[r²SCAN] ZnSi2PN5 in Cmc2_1: shear modulus G = 107 GPa, modulus of elasticity = 260 GPa
[r²SCAN] Pd2Ba4Ge in I-42d: shear modulus G = 13 GPa, modulus of elasticity = 33 GPa
[r²SCAN] ZnCuS2 in P3m1: shear modulus G = 28 GPa, modulus of elasticity = 76 GPa
[r2SCAN+rVV10] tetragonal sodium tetrathiophosphate: shear modulus G = 10 GPa, modulus of elasticity = 26 GPa